monoclinic Cs3KRb2Au3I3 in Cm
functional: DFT-PBEsol
εs: 6.1

tetragonal Rb2CaMgAs2 in P-4m2
functional: DFT-r2SCAN
lowest optical phonon frequency at Γ (imaginary shown as negative): 62.40 cm⁻¹
average high-frequency dielectric constant: 5.656
orientationally averaged refractive index in the long-wavelength limit: 2.378

tetragonal silver lanthanum molybdate in I-4, -1.5% biaxial strain parallel to (001)
functional: DFT-r2SCAN
εs: 12.7

cubic Li3Te in Pm-3m
functional: DFT-r2SCAN
e-ph coupling constant: 0.185
conduction-electron mean free path at room temperature: 17.29 nm

Cu2SnTe3 in Imm2, at 4.5 GPa
functional: DFT-HSE06
remark: doubtful
computed energy band gap: 0.31 eV

trigonal Mg5CdTe6 in P31m
functional: optPBE-vdW
E_f: -0.86 eV per atom

tetragonal K2Li2SeTe in P4mm
functional: HISS
remark: doubtful
mh* (harmonic average over directions): 0.761 m₀

Mg2PH in R-3m
functional: DFT-PBEsol
Hill shear modulus: 22.43 GPa
E_Hill: 58.07 GPa
C11: 94.71 GPa
C12: 20.42 GPa
C13: 23.46 GPa

trigonal lanthanum yttrium oxide in P-3m1
functional: revM06
computed energy band gap: 7.30 eV

Nb2NiAl3 in P63/mmc
functional: r2SCAN+rVV10
density of states N(E) averaged over approximately EF ± 0.4 eV: 0.457 states/eV per atom

monoclinic InGaTe2 in Cm
functional: PET-OMat-S (machine-learned potential)
highest zone-center phonon frequency of the computed cell: 217.0 cm⁻¹

Sc2SSe2 in Immm
functional: DFT-PBEsol
V/N: 22.3 Å3/atom

Co2NiGe2 in R3m, +1.6% uniaxial strain along [11-20], other dimensions held
functional: DFT-PBEsol
density of states N(E) averaged over approximately EF ± 0.2 eV: 0.519 states/eV per atom
strain energy: 3.175 meV atom⁻¹
stress along the uniaxial loading direction (positive for tension): 5.239 GPa

HfAu2Al in P63/mmc
functional: DFT-PBEsol
V/N: 17.9 Å3/atom

In2Al4N3P3 in P3m1
functional: DFT-r2SCAN
E_f: -0.54 eV per atom

InGa2N2As in Imm2, -1.5% biaxial strain in the (001) plane
functional: DFT-PBEsol
density of states N(E) averaged over approximately EF ± 0.2 eV: 0.188 states/eV per atom
strain energy: 3.215 meV atom⁻¹
average in-plane stress (σxx + σyy)/2 (tensile > 0): -2.096 GPa

Nb5Pd in Cmmm
functional: DFT-HSE06
remark: without LO-TO splitting
highest phonon wavenumber at q = 0 (without LO–TO splitting): 239 cm⁻¹

monoclinic aluminum niobate
functional: DFT-r2SCAN
remark: without LO-TO splitting
highest phonon wavenumber at q = 0 (without LO–TO splitting): 935 cm⁻¹

orthorhombic HfZr2Rh6Ga3 in Immm
functional: DFT-r2SCAN
unit-cell edge length a: 4.217 Å
b-axis length: 6.947 Å
cell parameter along the c axis: 12.65 Å
crystal density: 10.64 g/cm^3
mean NN distance: 2.722 Å
min. Ga–1NN distance: 2.717 Å

Nb2CSb in R-3m
functional: PET-OMat-S (machine-learned potential)
V/N: 16.3 Å3/atom

tetragonal BeOsSi in I4mm
functional: MACE-MPA-0 (machine-learned potential)
incompressibility: 275 GPa

trigonal Cs3RbNa2Sb2 in P3m1
functional: PET-OMAD-S (machine-learned potential)
remark: without LO-TO splitting
highest phonon wavenumber at q = 0 (without LO–TO splitting): 135 cm⁻¹

tetragonal Ti3Zn2Ga in P4/mmm
functional: DFT (LDA)
V/N: 14.4 Å3/atom

cubic KLiRbIrH6 in F-43m
functional: DFT-r2SCAN
crystal density: 3.858 g/cm^3
mean NN distance: 1.998 Å
unit-cell edge length a: 8.281 Å
⟨dNN⟩ (Li site, 12-fold coordination): 2.957 Å

monoclinic Ta3MoW2B6 in C2
functional: r2SCAN+SOC
density of states N(E) averaged over approximately EF ± 0.4 eV: 0.324 states/eV per atom
energy of mixing ΔE_mix (reference states: TaMoB2 and TaWB2, both in space group Amm2): -1.575 meV atom⁻¹

cubic MgSc2In in Fm-3m
functional: HSE03
V/N: 22.4 Å3/atom

rhombohedral Ti2Se3 in R-3c, +0.5% biaxial strain parallel to (0001)
functional: GFN1-xTB (tight binding)
remark: without LO-TO splitting
highest phonon wavenumber at q = 0 (without LO–TO splitting): 259 cm⁻¹

orthorhombic Ta2AlCo5 in C222
functional: PBEsol+SOC
density of states N(E) averaged over approximately EF ± 0.4 eV: 1.050 states/eV per atom
largest local magnetic moment (spin contribution): 0.930 μB
max. abs. orbital moment on a single atom: 0.063 μB

rhombohedral La2PtSe in R-3m
functional: DFT-HSE06
C13: 48.89 GPa
C33: 120.0 GPa
C44: 13.23 GPa
Poisson's ratio (Hill): 0.357
longitudinal sound velocity vl (polycrystalline): 3.451 km/s
polycrystalline transverse sound velocity: 1.629 km/s

monoclinic AgHfNbO5 in C2/c, in the AgHfVO5 lattice
functional: DFT-HSE06
computed energy band gap: 3.71 eV

NbMo3 in Fm-3m
functional: PET-OMat-S (machine-learned potential)
incompressibility: 230 GPa

rocksaline MgMoN2, uniaxial [0001] strain of +2%
functional: DFT-PBEsol
εs: 15.8